Simulation summary

PBEsol on HSE06 geometries run on zinc-blende GaP, substitutional titanium on the gallium site, charge 0, spin 1/2, about D2 symmetry, nucleus: Ga with 4 P at 2.35 to 2.36 Å, 3.89 Å from the atom with the most spin, mean of 4 alike (remark: another electronic state than HSE06's) finished: net spin on the atom (in its Voronoi cell) = 0.012 electrons
r2SCAN meta-GGA run on amorphous InGaZnO_x (In/Ga/Zn molar ratio 1/2/1), O atom (bonded to 2 Ga and 1 Zn; 2.48 Å from the defect) at interstitial H (charge -1; as a hydroxyl; nearest metals Ga at 2.3 Å, Ga at 2.4 Å, In at 2.5 Å, Ga at 2.6 Å and In at 2.9 Å) (remark: not checked against measurements; a learned potential made the glass; metals trap two of the electrons, and in HSE06 such forms are almost never as stable as charge +1; includes a lasting rearrangement of the glass; without the cell's charged background, about 0.2 eV higher per unit of positive charge; with the core hole its sign may differ) finished: initial-state O 1s binding-energy shift (relative to its element's mean in the defect-free film) = 0.27 eV, initial-state O 1s binding-energy shift (relative to the same atom without the defect) = 0.14 eV
ωB97M-V/SMD//B3LYP-D4 run on aqueous TaO(OH)2-OTaO(OH)2 + NH3 reaction (Ta–O cleavage, Ta2O5 cluster model), 1 M etchant, 3 more waters treated explicitly, bond from the metal to the incoming group forms first (remark: this method missed its lab check; the change with temperature is unreliable; the metal has fewer neighbors than in many solids, so may react far more easily than its film; the metal may hold too few waters; ωB97M-V's barriers on metals are below measured ones; forms with a further bridge, which can be much lower, were left out) finished: Gibbs energy barrier at 80 °C (largest rise from the reactants or any minimum reached first, even off the path) = 69.4 kJ/mol
LAK on r2SCAN geometries run on amorphous Ga-Zn mixed oxide with a molar Ga-to-Zn ratio of 2:1, Ga atom (bonded to 5 O; 3.66 Å from the defect) at interstitial H (charge -1; as H on metal; nearest metals Ga at 1.6 Å, Ga at 2.0 Å, Ga at 2.5 Å, Ga at 3.1 Å and Zn at 3.4 Å) (remark: such values missed their lab check; a learned potential made the glass; usually not the lowest form at this charge; the sign means little, as η is near 1) finished: quadrupole coupling C_Q of ⁷¹Ga = -17.9 MHz